Simulation summary

## gas-phase dissociative electron attachment e⁻ + RhMeCl2 → RhCl2⁻ + CH3
B2GP-PLYP-D3(BJ)//ωB97X-D3(BJ) results
remark: not checked against measurements; a ground state's spin is unsure
0 K thermochemical threshold energy: -1.44 eV

## the gas-phase dissociative ionization e⁻ + OF → O⁺ + F + 2 e⁻
r2SCAN-D4//ωB97X-D3(BJ) results
remark: not checked against measurements
0 K thermochemical threshold energy: 16.14 eV

## gas-phase electron-impact dissociative ionization HfCl(NH2)3 + e⁻ → NH2⁺ + HfCl(NH2)2 + 2e⁻
ωB97M-V//ωB97X-D3(BJ) results
remark: not checked against measurements
0 K thermochemical threshold energy: 15.76 eV

## the gas-phase dissociative ionization e⁻ + OsO3F → OsO3⁺ + F + 2 e⁻
r2SCAN-D4//ωB97X-D3(BJ) results
remark: not checked against measurements
0 K thermochemical threshold energy: 13.99 eV

## electron-attachment-induced fragmentation of vapor-phase InCl3(AsH3) into InCl2(AsH3)⁻ and neutral Cl
B2GP-PLYP-D3(BJ)//ωB97X-D3(BJ) results
remark: not checked against measurements
0 K thermochemical threshold energy: 0.72 eV

## electron-attachment-induced fragmentation of vapor-phase COS into CS⁻ and neutral O
PBE0-D3(BJ)//ωB97X-D3(BJ) results
remark: not checked against measurements
0 K thermochemical threshold energy: 6.92 eV

## gas-phase dissociative electron attachment e⁻ + MeCpH → MeCp⁻ + H, parent molecule: 1-methylcyclopentadiene
r2SCAN-D4//ωB97X-D3(BJ) results
remark: not checked against measurements
0 K thermochemical threshold energy: 1.69 eV

## the gas-phase dissociative ionization e⁻ + TMDSO → CH3SiH(O)CH3⁺ (rearranged) + SiHMe2 + 2 e⁻, parent molecule: 1,1,3,3-tetramethyldisiloxane
PBE0-D3(BJ)//ωB97X-D3(BJ) results
remark: not checked against measurements
0 K thermochemical threshold energy: 10.66 eV